Simulation summary

Task: estimate the PBEsol result for NbTiO4 (space group I41md).
Answer: formation energy -2.86 eV per atom

Q: What does r²SCAN+rVV10 give for a germanium-for-aluminum substitution (Ge(Al)) in AlInTe3 (space group R3m) (1/7 substitution) (remark: doubtful: the cells may differ in a second way, such as a distortion that only some of them made, so their differences needn't come from the stated change)?
A: The mean distance from the doped site to its 6 nearest neighbours is 3.008 Å.

Q: What does PBEsol give for a copper-for-cadmium substitution (Cu(Cd)) in Zn3CdO4 (space group Pmn21) (1/4 substitution)?
A: The substitution energy is 1.83 eV.

Q: What does MACE-MPA-0 (machine-learned potential) give for MoW4Ta (space group P21/m) (remark: without LO-TO splitting)?
A: The highest zone-center phonon is 242 cm⁻¹.

Q: What does v2-sregTM give for the (0001) surface of Fe2Al (space group P-3m1) (12.7 Å film)?
A: The work function is 3.98 eV.

Task: estimate the PBEsol result for the (10-11) surface of Pt4Ag (space group R-3m) (9.5 Å film).
Answer: work function 5.42 eV

Task: estimate the OFR2 result for an indium-for-silicon substitution (In(Si)) in B20 iron monosilicide (1/16 substitution) (remark: doubtful: it includes the strain energy of another functional's geometry).
Answer: substitution energy 3.63 eV

Task: estimate the PBEsol result for the (10-10) AlY6Te2 surface (space group P-62m) (film 21.3 angstroms in thickness).
Answer: surface energy 0.80 J/m²

Q: What does r²SCAN+D3(BJ) give for a two-dimensional crystal of OsKOBr4 (space group C2/m) (1 monolayer) (remark: doubtful)?
A: The magnetic moment is 0.00 μB per atom.

Q: What does vdW-DF-cx give for a substitutional iron dopant (Fe(Ge)) in hexagonal-diamond germanium (1/48 substitution) (remark: doubtful: it includes the strain energy of another functional's geometry)?
A: The substitution energy is 2.00 eV.

Task: estimate the PBEsol result for a neutral zirconium vacancy (V(Zr)) (next to 3 C and 3 N) in NbZr3C2N2 (space group P-6m2) (periodic cell with 32 atoms).
Answer: density of states within about 0.4 eV of the Fermi level 0.311 states/eV per atom

Task: estimate the HSEsol result for the (001) WCa2O5 surface (space group C2) (film 21.5 angstroms in thickness).
Answer: computed smallest direct gap 5.165 eV

Task: estimate the MACE-MPA-0 (machine-learned potential) result for a sodium-for-strontium substitution (Na(Sr)) in distrontium copper trioxide (space group Immm) (1/10 substitution).
Answer: substitution energy 2.88 eV

Task: estimate the HISS result for Bi2AuCd7Pd8 (space group C2) (remark: doubtful: it includes the strain energy of another functional's geometry).
Answer: energy of mixing from Pd4Au4Bi and Pd4Cd4Bi in the I4/mmm structure -17.99 meV/atom

Q: What does r²SCAN+rVV10 give for a neutral iron vacancy (V(Fe)) (site 4 of 6) in ZnFe14Mn (space group Cmmm) (periodic cell with 32 atoms)?
A: The density of states within about 0.4 eV of the Fermi level is 0.783 states/eV per atom, the spin polarisation near the Fermi level is -57.37 %, the net spin moment of the cell is 77.87 μB and the largest spin moment on one atom is 3.176 μB.

Task: estimate the LDA result for In substituting for Sn (site 6 of 7) in Sn7Ge2Si5 (space group Imm2) (1 in 14) (remark: doubtful: it includes the strain energy of another functional's geometry).
Answer: substitution energy 0.18 eV

Task: estimate the r2SCAN result for a neutral oxygen interstitial defect (O(i)) in Al6CuTi7 (space group P2/m) (28-atom supercell, elemental reference states).
Answer: formation energy -3.70 eV

Q: What does r2SCAN give for a neutral copper vacancy (V(Cu)) in CuIrCa2N (space group P4/mmm) (30-atom supercell, elemental reference states)?
A: The formation energy is -0.16 eV.

Q: What does LDA give for the (110) Al3CoRhIr surface (space group P4mm) (film 6.2 angstroms in thickness)?
A: The density of states within about 0.2 eV of the Fermi level is 0.683 states/eV per atom and the largest spin moment on one atom is 0.000 μB.

Task: estimate the SevenNet-l3i5 (machine-learned potential) result for CoSr3C3PN2 (space group Pm).
Answer: formation energy -0.54 eV per atom

Task: estimate the HSE06 result for the (100) surface of InMnF3 (space group C2/m) (16.2 Å film) (remark: not the ground state).
Answer: ionization energy 5.88 eV

Q: What does PBEsol give for a neutral zinc vacancy (V(Zn)) (site 1 of 3) in Zn2Ir3Fe (space group Cmmm) (periodic cell with 36 atoms)?
A: The density of states within about 0.4 eV of the Fermi level is 0.729 states/eV per atom, the spin polarisation near the Fermi level is 25.17 %, the net spin moment of the cell is 22.13 μB and the largest spin moment on one atom is 2.991 μB.

Q: What does HSE06+D3(BJ) give for a phosphorus-for-sulfur substitution (P(S)) (next to 1 Pd and 2 Sn) in SnPdS4 (space group C2/m) (1/36 substitution)?
A: The computed widest gap near the Fermi level is 0.435 eV and the largest spin moment on one atom is 0.210 μB.

Task: estimate the r2SCAN result for the (100) surface of Hf2Nb2CN2 (space group Imm2) (8.8 Å film).
Answer: mean distance to the nearest neighbour 2.148 Å, distance between the film's outermost nuclei 7.076 Å and shortest distance between two atoms 2.060 Å